Simulation summary

* HfZrO4 (space group Pc), vacancy of O, polar orthorhombic phase, Hf and Zr in alternate (001) planes, charge -1, spin 1/2, on the O site with 2 Hf and 2 Zr at a mean 2.19 Å, about C1 symmetry, nucleus: O with 2 Zr at 2.01 to 2.22 Å and 1 Hf at 2.08 Å, 2.22 Å from the atom with the most spin: DFT-HSE06 isotropic ¹⁷O HFCC -9.36 MHz, axial component of the ¹⁷O hyperfine tensor, (A∥ − A_iso)/2 -3.18 MHz, e²qQ/h for ¹⁷O 1.71 MHz, asymmetry parameter of the electric-field-gradient (EFG) tensor 0.58, atomic spin population (Voronoi partitioning) 0.048 electrons, integrated s spin density inside the atomic PAW sphere 0.001 electrons